{"formula": "LaIn3N4 (lanthanum indium nitride)", "sg": "Cm", "xc": "r²SCAN", "crystal density [g/cc]": 6.54, "energy above the convex hull of competing phases [meV/atom]": 82, "cohesion energy [eV atom⁻¹]": 4.16}
{"formula": "chalcopyrite zinc tin arsenide", "xc": "r²SCAN", "crystal density [g/cc]": 5.48, "energy above the convex hull of competing phases [meV/atom]": -93, "cohesion energy [eV atom⁻¹]": 2.88, "measured": "density 5.53 g/cm³ (298 K, pycnometry)"}
{"formula": "cryolite-type Na3CuF6", "sg": "P21/c", "xc": "r²SCAN+U", "crystal density [g/cc]": 3.43, "energy above the convex hull of competing phases [meV/atom]": -63}
{"formula": "MgAg2In3 intermetallic", "sg": "P-4m2", "xc": "r²SCAN", "crystal density [g/cc]": 6.91, "energy above the convex hull of competing phases [meV/atom]": 21, "cohesion energy [eV atom⁻¹]": 2.53, "DOS at the Fermi level [per eV per atom]": 0.36}
{"formula": "Sc2WC2 (scandium tungsten carbide)", "sg": "C2/m", "xc": "r²SCAN", "crystal density [g/cc]": 7.18, "energy above the convex hull of competing phases [meV/atom]": 29, "cohesion energy [eV atom⁻¹]": 6.79, "DOS at the Fermi level [per eV per atom]": 0.45}
{"formula": "AuAl intermetallic", "sg": "Pnma", "xc": "r²SCAN", "crystal density [g/cc]": 10.77, "energy above the convex hull of competing phases [meV/atom]": 5, "cohesion energy [eV atom⁻¹]": 3.91, "DOS at the Fermi level [per eV per atom]": 0.23, "measured": "AuAl (monoclinic B31, P21/m): density 10.7 g/cm³"}
{"formula": "Zn2Na3SbO6", "sg": "C2/m", "xc": "r²SCAN", "crystal density [g/cc]": 5.21, "energy above the convex hull of competing phases [meV/atom]": -14, "cohesion energy [eV atom⁻¹]": 3.93}
{"formula": "Al2GeTe", "sg": "I-42d", "xc": "r²SCAN+rVV10", "crystal density [g/cc]": 3.98, "energy above the convex hull of competing phases [meV/atom]": -1, "cohesion energy [eV atom⁻¹]": 3.76}